First-principles data

| crystal | space group | system | experiment | functional | remark | result |
|---|---|---|---|---|---|---|
| Pb3GeTeSe3 | Cm | Cl on the Se site (ClSe) (6-fold site), 16.7% Cl | - | PBE | doubtful | a-axis lattice constant 8.997 angstrom; cell length b 8.966 angstrom |
| rock-salt zirconium(III) nitride | - | - | - | vdW-DF | - | electronic density of states near the Fermi level (within about 0.2 eV) 0.333 states/eV per atom; avg. Fermi velocity v_F 10.23 10⁵ m/s |
| antifluorite sodium monoxide | - | Mg on the Na site (MgNa), 1 in 32 | - | r²SCAN | - | a-axis lattice constant 5.511 angstrom; ⟨d⟩ from the doped site to its 4 NNs 2.079 angstrom; relative change in volume per atom 0.739 % |
| Mg4Sn3SiN8 | P3m1 | - | - | PBEsol | doubtful | elastic constant C44 53.37 GPa; ν (Hill average) 0.296; speed of sound (longitudinal, polycrystalline) 6.713 km/s; polycrystalline transverse sound velocity 3.613 km/s; Debye temperature Θ_D from the average sound velocity 509.0 K |
| PdCu3As2 | P-4m2 | (001) surface, 17.7 Å film | - | MACE-MPA-0 (machine-learned potential) | - | surface energy γ 0.47 J/m2 |
| RuIr | P-6m2 | (11-20)-oriented surface, 8.1 Å film | - | PBEsol | - | average distance from each atom to its closest neighbor 2.571 angstrom; z_max − z_min of the slab's atomic positions 6.518 angstrom; shortest interatomic contact 2.568 angstrom |
| rutile titanium(IV) oxide | P42/mnm | (100)-oriented surface, 9.2 Å film | - | PBEsol | - | average distance from each atom to its closest neighbor 1.845 angstrom; z_max − z_min of the slab's atomic positions 8.799 angstrom; shortest interatomic contact 1.825 angstrom |
| In5GaN6 | P31m | (10-10) surface, 5.2 Å film | - | HSE06 | - | ionization potential (IP) 5.51 eV |
| Mg5ZnO6 | C2/m | P on the O site (PO) (next to 4 Mg and 2 Zn), 1 in 12 | - | LDA | doubtful: it includes the strain energy of another functional's geometry | substitution energy 8.55 eV |
| RbNaLi2O2 | Pmn21 | - | - | HSE06@PBE | - | computed energy gap 3.11 eV |
| HfZrTi2Ge4Si4 | C2 | - | - | WC | doubtful: it includes the strain energy of another functional's geometry | mixing energy relative to HfTiGe2Si2 and ZrTiGe2Si2 in the C2 structure -0.060 meV/atom |
| Hf4AuCu | C2/m | (100) surface, 22.9 Å film | - | PBE | - | average distance from each atom to its closest neighbor 2.870 angstrom; z_max − z_min of the slab's atomic positions 20.71 angstrom; shortest interatomic contact 2.767 angstrom |
| full-Heusler Co2FeGe | - | (110)-oriented surface, 4.0 Å film | - | PBEsol | - | total magnetic moment per atom 1.29 μB per atom |
| cubic Laves phase TiCo2 | - | Sc on the Ti site (ScTi), 25% Sc | - | PBE | - | electronic density of states near the Fermi level (within about 0.4 eV) 1.354 states/eV per atom |
| spinel Y2CdSe4 | - | - | a = 11.65 Å (spinel) | PBEsol | - | ρ 5.155 g/cm^3; average distance from each atom to its closest neighbor 2.692 angstrom; a-axis lattice constant 11.60 angstrom; mean nearest-neighbour (NN) distance of cadmium for a coordination number of 4 2.637 angstrom |
| CoAg2Cu | C2/m | - | - | SevenNet-0 (machine-learned potential) | - | enthalpy of formation 0.33 eV per atom |
| Ba4Ti2PtO10 | Cmce | neutral Li interstitial, 34-atom cell | - | HSE06 | doubtful | computed widest band gap in the vicinity of the Fermi level 2.096 eV |
| β-tin-type indium monoantimonide | I-4m2 | (100)-oriented surface, 17.9 Å film | - | revPBE | doubtful: it includes the strain energy of another functional's geometry | surface energy γ 0.23 J/m2 |
| InS (indium(II) sulfide) | P63/mmc | two-dimensional crystal, 2 layers | bulk InS (β, orthorhombic): smallest direct gap 2.58 eV | HSE06@PBE | - | computed smallest valence-to-conduction band gap at the same k-point 2.203 eV |
| GeSb2SeTe3 | R3m | two-dimensional crystal, 1 layer | - | LDA | - | cleavage energy E_cl 0.37 J/m2 |
| Sb2OS2 | P4/nmm | sheet, 2 layers | - | revPBE+D3(BJ) | - | computed energy gap 0.16 eV |
| W2MoVS8 | Pmm2 | Nb on the W site (Nb_W) (site 2 of 2), 1 in 4 | - | PBE+D3(BJ) | - | a-axis lattice constant 3.169 angstrom; cell length b 11.89 angstrom; unit-cell parameter c 5.485 angstrom; ⟨d⟩ from the doped site to its 6 NNs 2.428 angstrom; relative change in volume per atom 0.912 % |
| Cd2ZnTe3 | P3m1 | - | - | GLLB-SC | - | computed energy gap 1.15 eV |
| LuNi2B2C (lutetium nickel borocarbide) | I4/mmm | - | - | PET-OMat-S (machine-learned potential) | - | enthalpy of formation -0.54 eV per atom |